Calculated properties

GW (G0W0 from LDA) run on ordered Si0.5Ge0.5O2 (#65) finished: calculated band gap = 5.5 eV
SevenNet-l3i5 (machine-learned potential) run on BiGaO3 (C2/m) finished: shear modulus (Hill average) = 18.74 GPa, Young's modulus (Hill average) = 53.05 GPa, Poisson's ratio (Hill average) = 0.415, longitudinal speed of sound in a polycrystal = 4.063 km/s, transverse speed of sound in a polycrystal = 1.545 km/s, elastic Debye temperature = 217.4 K
GGA-PBE run on In5AlN6 (P3m1), +1.5% biaxial strain in the (0001) plane finished: lattice constant a = 3.550 Å, lattice constant c = 16.90 Å, density = 6.168 g/cm³, mean distance to the nearest neighbour = 2.118 Å, shortest distance from Al to its first shell of neighbours = 1.884 Å, longest distance from Al to its first shell of neighbours = 2.106 Å
PBE+D3(BJ) run on WV2ReS8 (P-6m2) finished: net moment = 0.1 μB per atom
BLYP run on RhCu3 (#67), under 2 GPa finished: volume = 13 Å³ per atom
PBE+D3(BJ) run on ordered ZrS1.5Te0.5 (#156), (0001) in-plane biaxial strain of -1.5% finished: lattice constant a = 3.540 Å, lattice constant c = 12.61 Å, density = 4.929 g/cm³, mean distance to the nearest neighbour = 2.615 Å, shortest distance from S to its first shell of neighbours = 2.508 Å, longest distance from S to its first shell of neighbours = 2.583 Å
GGA-PBEsol run on ordered Mg0.5Cd0.5GeO3 (#31), constrained to the MgCdSn2O6 lattice finished: mean electron mass = 0.19 electron masses
GGA-PBEsol run on Ti4In2CO (#164) finished: energy of formation = -1.1 eV per atom
MACE-MPA-0 (machine-learned potential) run on Ba2BiTaO6 (#148), (0001) in-plane biaxial strain of +2% finished: volume = 17 Å³ per atom
PET-OMat-S (machine-learned potential) run on ordered CoSi0.25Ge0.75 (#146) finished: bulk modulus = 163 GPa
r²SCAN run on FeNiB2 (#38) finished: density of states within about 0.2 eV of the Fermi level = 0.263 states/eV per atom, mean Fermi velocity = 4.638 10⁵ m/s, spin polarisation near the Fermi level = 18.43 %, largest spin moment on one atom = 1.463 μB
r²SCAN+rVV10 run on ordered Ta0.25Nb0.75S1.75Te0.25 (#8) finished: density of states within about 0.4 eV of the Fermi level = 0.598 states/eV per atom
PET-OMAD-S (machine-learned potential) run on SnGe3Se4 (C2/m) (remark: without LO-TO splitting) finished: top optical phonon = 162 cm⁻¹
rev-vdW-DF2 run on In6Se5S (#8) finished: volume = 29 Å³ per atom
GGA-PBE run on Zn7Mg (P-6m2) finished: volume = 15 Å³ per atom
PET-OMAD-S (machine-learned potential) run on ordered Cs3Cd0.5Zn0.5Br5 (#121) finished: volume = 38 Å³ per atom